Simulation summary

chalcopyrite AgAlS2 by r²SCAN -> max. principal κL (300 K, BTE, r2SCAN) 1.22 W/(m K)
SiSe2 [I-42d] by r²SCAN -> CBM effective mass 0.46 m₀